Within r2SCANh, Mg8Hg7CdSi16As32 (No. 82) is found to have a calculated band gap with SOC of 1.61 eV, a mass per unit volume of 5.03 g/cc and a decomposition energy ΔEd (compound minus competing phases) of 8 meV atom⁻¹.
CaMg7In8Se16S4 (No. 156) was studied in HSE06+D3, where its calculated band gap with SOC equals 1.55 eV, its mass per unit volume equals 4.81 g/cc and its decomposition energy ΔEd (compound minus competing phases) equals 43 meV atom⁻¹.
Within r2SCANh, NaAg15Al16Se8S24 (No. 1) is found to have a calculated band gap with SOC of 2.98 eV, a mass per unit volume of 4.08 g/cc and a decomposition energy ΔEd (compound minus competing phases) of 6 meV atom⁻¹.
Within r2SCANh, In24GaAl7P32 (No. 215) is found to have a calculated band gap with SOC of 2.12 eV, a mass per unit volume of 4.31 g/cc and a decomposition energy ΔEd (compound minus competing phases) of 11 meV atom⁻¹.
Within r2SCANh, Sr7CaNb16O32 (Cm) is found to have a calculated band gap with SOC of 1.88 eV, a mass per unit volume of 5.95 g/cc and a decomposition energy ΔEd (compound minus competing phases) of 3 meV atom⁻¹.
Within HSEsol, InAl31Si16Te16 (No. 3) is found to have a calculated band gap with SOC of 1.36 eV, a mass per unit volume of 3.43 g/cc and a decomposition energy ΔEd (compound minus competing phases) of 44 meV atom⁻¹.
Within HSE06, Pb8ZrTi7O24 (No. 221) is found to have a calculated band gap with SOC of 2.77 eV, a mass per unit volume of 8.30 g/cc and a decomposition energy ΔEd (compound minus competing phases) of 57 meV atom⁻¹.
Within HSEsol, Ba8Bi15PO48 (No. 149) is found to have a calculated band gap with SOC of 2.61 eV, a mass per unit volume of 7.04 g/cc and a decomposition energy ΔEd (compound minus competing phases) of 47 meV atom⁻¹.